Within DFT-r2SCAN, ReIrSi2 in Fm-3m is found to have a modulus of rigidity of 138 GPa and a Young's modulus of 358 GPa.
Within DFT-r2SCAN, a (010) slab of MnSc2Se2S2 in Cm, #8 (remark: on (010), next to Mn) is found to have a kinetic barrier to dissociation of surface-bound H2 with the r2SCAN meta-GGA of 1.44 eV, a ΔE‡_diss from H2(g) (r²SCAN) of 1.25 eV and a TS energy for H2 bond scission calculated with the r2SCAN meta-GGA of 1.25 eV.
Within DFT-r2SCAN, TlTaN2 in Pbca, #61 (treated as non-magnetic) is found to have a volume per atom of 18.5 Å³/atom.
Within r2SCAN+rVV10, Ti14V8SiCH3Se42 in R3, #146 is found to have a layer exfoliation energy of 8.3 meV/Å^2.
Cu12Co2Te13 in P1, #1 was studied in DFT-r2SCAN, where its density ρ equals 6.21 g/cm^3, its decomposition energy ΔEd (compound minus competing phases) equals 109 meV/atom, its cohesive energy Ec equals 3.17 eV atom⁻¹ and its electronic density of states at the Fermi level N(EF) equals 0.35 per eV per atom.
Within DFT-r2SCAN, Mg3SnN in Pm-3m, #221 is found to have a magnetic moment per atom of 0.00 μ_B/atom.
Within DFT-r2SCAN, a neutral vacant O site (Va_O) in Ga2Al4O9 in P3c1, #158 is found to have a vacancy-induced change in total magnetic moment of 0.00 μB.
Within DFT-r2SCAN, HfPtGe in P63mc, #186 is found to have a theoretical min. direct gap of 0.45 eV.
HfNiP in Pnma, #62 was studied in DFT-r2SCAN, where its volume per atom equals 13.7 Å³/atom.
ScNbFeAl3 in P-3m1, #164 was studied in DFT-r2SCAN, where its bulk modulus equals 123 GPa.
Within diffusion Monte Carlo on cohesion (with LDA's fixed nodes), zincblende BeSe is found to have an E_coh (DMC) of 3.96 eV atom⁻¹. As measured, it has a cohesive energy of 725 kJ/mol (heats of formation).
Within r2SCAN+rVV10, NaLiBi2Te2Se2 in R-3m, #166 is found to have a magnetic moment per atom of 0.00 μ_B/atom.